DFT results

At the DFT-PBEsol level, the (110) face of CrFeRh2 [Pmmm, orthorhombic] (d_slab = 4.2 Å) (remark: doubtful) shows a surface energy of 2.35 J/m2.
According to MACE-MPA-0 (machine-learned potential), the (11-20) surface of K4ZnPAs [R3m] (11.3 Å film) has a surface energy of 0.27 J/m2.
According to PET-MAD-S 1.6 (machine-learned potential), the (100) face of Al2Cu [C2/m, monoclinic] (d_slab = 8.0 Å) has a surface energy of 1.26 J/m2.
According to DFT (LDA), the (001) face of MnAu2 [I4/mmm, tetragonal] (d_slab = 8.7 Å) has a surface energy of 2.15 J/m2.
According to DFT (LDA), the (11-20) face of BeZrB [P-6m2, hexagonal] (d_slab = 8.5 Å) (remark: doubtful: it includes the strain energy of another functional's geometry) has a surface energy of 3.17 J/m2.
According to DFT-PBE, the (100) surface of D022-TiGa3 [I4/mmm] (5.6 Å film) (remark: doubtful: it includes the strain energy of another functional's geometry) has a surface energy of 1.44 J/m2.
According to DFT-PBE, the (11-20) surface of Li2F [P-3m1] (4.3 Å film) has a surface energy of 0.46 J/m2.
At the PET-MAD-S 1.6+D3(BJ) (machine-learned potential) level, the (11-20) surface of Na2PdC2 [P-3m1] (6.7 Å film) shows a surface energy of 0.64 J/m2.
At the PET-OMat-S (machine-learned potential) level, the (010) surface of NaLiS2 [C2/m] (6.9 Å film) shows a surface energy of 0.40 J/m2.
At the PBE+D3(BJ) level, the (0001) surface of corundum-type In2O3 [R-3c] (7.3 Å film) (remark: doubtful: it includes the strain energy of another functional's geometry) shows a surface energy of 1.34 J/m2.
At the PBE+D3 level, the (100) face of Mg2SnSiN4 [I-4, tetragonal] (d_slab = 7.1 Å) (remark: doubtful: it includes the strain energy of another functional's geometry) shows a surface energy of 3.13 J/m2.
At the DFT (LDA) level, the (11-20) face of TaSiC2 [R3m, rhombohedral] (d_slab = 9.6 Å) (remark: doubtful: it includes the strain energy of another functional's geometry) shows a surface energy of 2.28 J/m2.
At the DFT-PBE level, the (11-20) face of InGa2PAs2 [P3m1, trigonal] (d_slab = 8.2 Å) shows a surface energy of 0.47 J/m2.
At the DFT-PBE level, the (100) face of PdNiGeSi [Pmn2_1, orthorhombic] (d_slab = 5.2 Å) shows a surface energy of 1.21 J/m2.
According to DFT-PBE, the (100) face of NbW2Si6 [C2/m, monoclinic] (d_slab = 12.0 Å) has a surface energy of 2.22 J/m2.
According to PET-OMAD-S (machine-learned potential), the (111) surface of vacancy-ordered double perovskite Rb2SnCl6 [Fm-3m] (17.5 Å film) has a surface energy of 0.05 J/m2.